DFT results

GGA-PBEsol run on rhombohedral InGaO₃ (#148) finished: lattice parameter a = 5.242 Å, cell length c = 14.11 Å, density = 6.899 g/cc, nearest-neighbor distance averaged over all atoms = 1.988 Å, separation of the closest pair of atoms = 1.958 Å
GGA-PBE run on Ta3Nb3As2P4 (Cm), Hf substituting for Ta (site 2 of 3), 16.7% Hf finished: lattice parameter a = 12.08 Å, lattice parameter b = 3.380 Å, cell length c = 10.21 Å, average of the 6 shortest interatomic distances from the doping site = 2.610 Å, per-atom volume change ΔV/V_0 = 1.033 %